r2SCAN+rVV10 with HSE06 band edges predicts that trigonal SnS2(0001)/monoclinic Bi2O3(11-1) has a valence offset (film less substrate) of -1.32 eV and a conduction offset (film less substrate) of -2.10 eV.
dielectric-dependent PBE0 gives a Mg0.8Si0.2O0.73N0.31/GaN stack (remark: a learned potential made the glass) a computed insulator gap of 4.53 eV.
r2SCAN+rVV10 with HSE06 band edges gives Fm-3m HfC(100) on I-42d CuAlTe2(001) (remark: this method failed a lab check: a barrier's change between two metals on one substrate) an electron barrier of 1.26 eV and a hole barrier of 0.855 eV.
r2SCAN+rVV10 predicts that NaCl-type InTe(111) with a face-centered cubic Au(111) overlayer has a work of separation of 1.57 J/m², a shortest distance across of 2.64 Å and a contact potential of 1.05 eV.
HSE06+SOC gives the InGaAs (68.75% In)–InAlAs (68.75% In) heterointerface on In0.625Al0.375As(001) an electron barrier from the first layer into the second of 0.377 eV, a hole barrier from the first layer into the second of 0.149 eV, a computed first layer's gap of 0.464 eV and a computed second layer's gap of 0.990 eV.
r2SCAN+rVV10 with HSE06 band edges gives 1L-MgBr2/1L-PbBi2Te4 an electron barrier from the lower sheet into the upper of 2.75 eV.
r2SCAN+rVV10 predicts that cubic TmMg(110) with an orthorhombic Ni2Si(100) overlayer has a work of separation of 3.78 J/m², a shortest distance across of 2.46 Å and a contact potential of 0.695 eV.
r2SCAN+rVV10 with HSE06 band edges predicts that orthorhombic SiS2(010)/tetragonal CuInS2(110) has a valence offset (film less substrate) of -1.31 eV and a conduction offset (film less substrate) of 1.37 eV.
r2SCAN+rVV10 with HSE06 band edges gives cubic PbS(111)/InSe(0001) [P-6m2] a valence offset (film less substrate) of 1.29 eV and a conduction offset (film less substrate) of 0.631 eV.
a fit to the RPA's screening (on r2SCAN's bands) gives ZnC4O4·2H2O (C2/c) an inverse range of the screening of 1.35 Å⁻¹.
r2SCAN+rVV10 predicts that hexagonal MoTe2(0001) with an AlB2-type ThNi2(0001) overlayer has a shortest distance across of 2.50 Å and an interface dipole of 0.315 eV.
DFT (r2SCAN) gives PtGa2 on GaAs(001) an interface energy of 0.845 J/m².
r2SCAN+rVV10 with HSE06 band edges predicts that cubic ZnGa2O4(100)/orthorhombic Sr3As4(110) has a valence offset (film less substrate) of -3.60 eV and a conduction offset (film less substrate) of -0.317 eV.
r2SCAN+rVV10 with HSE06 band edges predicts that cubic AlSb(110) with a B32 LiGa(110) overlayer (remark: this method failed a lab check: a barrier's change between two metals on one substrate) has an electron barrier of 0.258 eV and a hole barrier of 1.30 eV.
r2SCAN+rVV10 predicts that rhombohedral TlBiTe2(10-14) with a face-centered cubic Ag(100) overlayer (remark: this method failed a lab check: work of separation) has a work of separation of 1.07 J/m².
r2SCAN with hybrid band edges gives an AlScO3/4H-SiC stack (remark: a learned potential made the glass) a hole barrier of 2.31 eV.